{"compound": "Hf2TiNi2", "space_group": "P4/mbm", "method": "DFT-r2SCAN", "spectral extent of optical hyperbolicity [eV]": 0.00, "avg. Im ε_inter for λ from 800 to 2500 nm": 56}
{"compound": "Cs2AuBr4", "space_group": "P4/mmm", "method": "DFT-HSE06", "size of the largest magnetic moment inside any gold atomic sphere [μ_B]": 0.38, "size of the largest magnetic moment inside any bromine atomic sphere [μ_B]": 0.11}
{"compound": "Au₄InBi", "space_group": "F4̄3m", "method": "DFT-r2SCAN", "reflection dip wavelength λ_dip [nm]": 630, "reflectivity at the bottom of the spectral dip [%]": 44}
{"compound": "HfRuIn₅", "space_group": "P4/mmm", "method": "DFT-r2SCAN", "avg. Im ε_inter for λ from 800 to 2500 nm": 24}
{"compound": "Ca3Se2S", "space_group": "Immm", "method": "DFT-HSE06", "calculated energy gap [eV]": 3.0}
{"compound": "Ni₄ZnGa₃", "space_group": "P4/mmm", "method": "DFT-r2SCAN", "shear modulus [GPa]": 48.0, "Young's modulus [GPa]": 132, "ν": 0.37, "theoretical density [g/cm3]": 8.93, "incompressibility K [GPa]": 175, "universal elastic anisotropy (A_U)": 7.7}
{"compound": "Mg4AlSn", "space_group": "P4/mmm", "method": "DFT-r2SCAN", "Al 3p electron count per atom (filled states)": 3.8, "band center ε_3p − E_F of occupied Al states [eV]": -1.70, "Sn 5s electron count per atom (filled states)": 1.7, "band center ε_5s − E_F of occupied Sn states [eV]": -7.55, "Sn 5p electron count per atom (filled states)": 4.5, "band center ε_5p − E_F of occupied Sn states [eV]": -2.15}
{"compound": "MgAg4Ga3", "space_group": "C2/m", "method": "DFT-r2SCAN", "electric field gradient V_zz at Mg [×10²¹ V/m²]": -0.55, "electric field gradient asymmetry η at the magnesium nucleus": 0.25, "unsigned quadrupole coupling constant (QCC) of Mg [MHz]": 2.64, "highest-frequency Mg NQR line [MHz]": 0.781}